Computed values

crystal & symmetry & case & functional & remark & calculated energy band gap [eV] & experiment \\
\hline
monoclinic Ca$_3$Sc$_2$HfAs$_6$ & C2/m & - & r2SCAN+SOC & - & 0.00 & - \\
monoclinic Lu$_4$As$_2$SbBi & P2/m & - & r2SCAN meta-GGA & - & 0.00 & - \\
Ta3Nb2VC6 & C2/m & (010) surface, 4.7 Å film & BEEF-vdW & - & 0.00 & - \\
NbMo$_4$ & - & thin (010)-oriented layer, ~9 Å slab cut parallel to {110} of the cubic parent structure, with W occupying the outermost Mo sites & HSE06 hybrid DFT & - & 0.00 & - \\
orthorhombic Ag$_2$GeTe$_3$ & Cmc2$_1$ & - & PBEsol+D3(BJ) & doubtful: the gap is so narrow that the bands may be crossed or inverted & 0.10 & Ag2GeTe3 (phase not stated): band gap = 0.25 eV (thermal gap, transport) \\
hexagonal ScPtSn & P$\bar{6}$2m & - & GGA-PBEsol & - & 0.00 & - \\
Ir4Rh & I4/m & (110) surface, 4.3 Å film & HSE06 hybrid DFT & - & 0.00 & - \\
tetragonal Ti$_5$Pd$_3$ & P4/mmm & (110) face, d$_{slab}$ = 4.1 Å & HSE06 hybrid DFT & - & 0.00 & - \\
ordered Hf$_{0.5}$Ti$_{0.5}$C & - & thin (100)-oriented layer, ~10 Å slab cut parallel to {110} of the cubic parent structure, with Nb occupying the outermost Ti sites & HISS & - & 0.00 & - \\
Cd3SSeTe & Imm2 & (100) surface, 6.5 Å film & r2SCAN meta-GGA & - & 1.62 & - \\
Ga3P2As & Cc & (010) surface, 5.8 Å film & HSE06 hybrid DFT & - & 1.05 & - \\
rock-salt InN & Fm-3m & - & vdW-DF3-opt2 & - & 0.00 & InN (phase not stated): band gap = 0.7 eV (typical value) \\
tetragonal NdScGe & I4/mmm & (001) face, d$_{slab}$ = 7.9 Å & r2SCAN meta-GGA & - & 0.00 & - \\
cubic BaPdGe & P2$_1$3 & (001) face, d$_{slab}$ = 10.1 Å & HSE06 hybrid DFT & - & 0.00 & - \\
Ag4Cu3 & C2/m & - & SCAN+rVV10 & - & 0.00 & - \\
orthorhombic Hf$_2$Pd$_2$Au & Cmcm & (001) face, d$_{slab}$ = 9.7 Å & HSE03 & - & 0.00 & - \\
orthorhombic Sc$_2$SiGeO$_7$ & Imma & - & HSE06 hybrid DFT & - & 5.40 & - \\
monoclinic Pd$_2$ZnSi$_2$ & C2/m & - & rev-vdW-DF2 & - & 0.00 & - \\
orthorhombic ordered Hg$_{0.5}$Zn$_{0.5}$Te & Pna2$_1$ & (100) face, d$_{slab}$ = 7.7 Å & HSEsol & - & 1.80 & - \\
tetragonal Ir$_3$Si & I4/mcm & - & HSE06 hybrid DFT & - & 0.00 & - \\
tetragonal MgSc$_2$Hf & P4/mmm & (110) face, d$_{slab}$ = 11.3 Å & r2SCAN meta-GGA & - & 0.00 & - \\
monoclinic Au$_3$Ag$_4$In$_2$ & C2/m & - & HSEsol+SOC & - & 0.00 & - \\
tetragonal Mg$_8$Ga & I4/mmm & - & SOGGA & - & 0.00 & - \\
MoNi$_2$Zn & - & thin (110)-oriented layer, approximately 7 Å thick & GGA-PBEsol & - & 0.00 & - \\